Simulation summary

formula & space group & system & theory & RMS atomic displacement from lattice sites [Å] & largest principal strain against the perfect crystal at equal volume, in any cell, uncertain by up to 2 points [%] \\
\hline
Rh & Fm-3m & randomly placed Pd atoms on Rh sites, 5.8 per 100 lattice sites & DFT (PBEsol) & 0.02 & 0.1 \\
molybdenum & Im-3m, #229 & random substitution of molybdenum by palladium, defect-to-lattice-site ratio 12.0:100 & DFT (PBEsol) & 0.08 & 0.3 \\
tungsten & Im-3m, #229 & random substitution of tungsten by chromium, defect-to-lattice-site ratio 6.0:100 & DFT (PBEsol) & 0.02 & 0.1 \\
iridium & Fm-3m, #225 & random substitution of iridium by silver, defect-to-lattice-site ratio 5.8:100 & DFT (PBEsol) & 0.03 & 0.0 \\
cobalt disilicide & Fm-3m, #225 & random substitution of silicon by cobalt, 2.9 per 100 lattice sites, i.e. 4% of the Si sublattice, ferromagnetic initialization & DFT (PBEsol) & 0.02 & 0.2 \\
ZrN & Fm-3m & randomly placed Ta atoms on Zr sites, 12.0 per 100 lattice sites, or 24% of the Zr sites & DFT (PBEsol) & 0.04 & 0.2 \\
hafnium nitride & Fm-3m, #225 & random substitution of hafnium by tantalum, 12.0 defects per 100 lattice sites, i.e. 24% of the Hf sublattice & DFT (PBEsol) & 0.04 & 0.2 \\